Simulation summary

Within r2SCAN-D4/SMD//B3LYP-D4, the aqueous cleavage of the Si-Si bond of Si(OSiH3)2(SiH3)-SiH3 (a cluster model of silicon under its native oxide) by F⁻ (with 3 extra explicit water molecules and 1 M etchant, via an associative route) (remark: this method missed its lab check; no saddle was found, so a constrained structure stands in for it) is found to have a relative Gibbs energy of TS1 (Si-F formation, 25 °C, separated reactants taken as zero) of 70.7 kJ/mol.